compound & symmetry & method & remark & result \\
\hline
BaSrTi2O6 & Cm & r2SCAN+rVV10 & - & orientation-averaged dn/dp 12.07 10⁻³ per GPa; max. stress optical coefficient (SOC) 77.6 per TPa; maximum M$_{2}$ (longitudinal acoustic mode) 28.36 10⁻¹⁵ s³/kg; max. Brillouin FOM (n⁷p²/ρv) 1441 10⁻⁹ m² s/kg \\
Li$_{7}$Sn$_{2}$ & Cmmm, orthorhombic & r2SCAN, for the best-conducting or the mean polarisation & above a zero of ε1 at 0.78 eV that is too damped to count & lowest plasmon energy for the electric field along the most conductive direction or averaged over directions 11.78 eV \\
OsAsP & Pmn2$_{1}$, orthorhombic & DFT (r2SCAN) & without LO-TO splitting & top zone-centre optical mode 476 cm-1 \\
SrMnSn & P4/nmm, tetragonal & r2SCAN+rVV10 & - & volumetric mass density 5.24 g cm⁻³; E$_{compound}$ − E$_{competing}$ phases -7 meV/atom; crystal binding energy relative to isolated atoms 3.51 eV atom⁻¹; N(E$_{F}$) 0.00 per eV per atom \\
CaRhGeSi & Cmcm & DFT (r2SCAN) & - & calculated E$_{g}$ 0.00 eV \\
Pa$_{2}$O$_{3}$N & P-4m2, tetragonal & DFT (r2SCAN) & - & maximum local magnetic moment 0.37 μ_B; μ_0M_s 0.15 T; magnitude of the spin polarisation P at the Fermi energy 90 %; ferromagnetic stabilization energy relative to the lowest competing magnetic order 18 meV per magnetic atom \\
ZnAlSbS & R3m, rhombohedral & an independent-particle absorption spectrum (r2SCAN+rVV10, shifted to HSE06's gap) & - & refractive-index anisotropy at 589 nm 0.083; refractive index at a wavelength of 589 nm 3.00; calculated energy of the absorption threshold above the fundamental gap 1.36 eV \\
SrAu$_{2}$Si$_{2}$ & I4/mmm, tetragonal & phonons alone in PBEsol, at 300 K & - & 300 K mean free path of conduction electrons 9.6 nm \\
LiGeBO4 & I-4 & r2SCAN, static, by perturbation theory & - & powder-averaged static SHG coefficient 1.57 pm/V; maximum static SHG coefficient for parallel polarizations 2.14 pm/V \\
NiNb$_{2}$S$_{5}$ & Cmcm, orthorhombic & r2SCAN+rVV10 & - & degree of current spin polarization (negative when minority-spin dominated) 0.0 %; v$_{F}$ (rms) 1.78 10⁵ m/s; minimum plasma energy ħω_p over all directions 0.14 eV; resistivity × mean free path (ρλ) 157.5 10⁻¹⁶ Ω m²; ρ × λ (best axis) 65.5 10⁻¹⁶ Ω m²; largest principal plasma frequency 1.28 eV \\
AsSeI & P21/c & r2SCAN+rVV10 & - & enthalpy of formation -0.18 eV atom⁻¹ \\
LaAgTa$_{2}$O$_{7}$ & I-4m2, tetragonal & DFT (r2SCAN) & - & largest squared coupling factor of the longitudinal thickness mode 0.5 %; largest e$_{33}$ over all crystal orientations 0.47 C/m²; hydrostatic piezoelectric charge coefficient 0.0 pC/N \\